Computed values

r2SCAN meta-GGA gives LiSm(CO3)2 [R-3, rhombohedral] an energy of formation of -2.3 eV per atom.
DFT (PBE) gives Mg3Pd2AgIn3 [P-62m, hexagonal] an energy of formation of -0.4 eV per atom.
r2SCAN meta-GGA predicts that LiVN2 [I-42d] has an energy of formation of -1.0 eV per atom.
r2SCAN meta-GGA predicts that ScPtP [P-6m2, hexagonal] has an energy of formation of -1.3 eV per atom.
r2SCAN meta-GGA predicts that ThMn2SiAs4 [I-42m] has an energy of formation of -0.6 eV per atom.
r2SCAN meta-GGA gives NaPd [P-6m2, hexagonal] an energy of formation of -0.1 eV per atom.
r2SCAN meta-GGA gives RbLiCd2Bi2 [P-3m1] an energy of formation of -0.4 eV per atom.
optB86b-vdW predicts that Si2H2BrCl [Pm, monoclinic] has an energy of formation of -0.4 eV per atom.
r²SCAN+rVV10 predicts that NaCu3Se2 [C2/m, monoclinic] has an energy of formation of -0.4 eV per atom.
r²SCAN+rVV10 gives Rb2TeI2Br4 [I4/m] an energy of formation of -1.1 eV per atom.
r²SCAN+rVV10 predicts that Tl2HgGeS4 [I-42m, tetragonal] has an energy of formation of -0.4 eV per atom.
r²SCAN+rVV10 gives Ta2CSe2 [P-3m1, trigonal] an energy of formation of -0.9 eV per atom.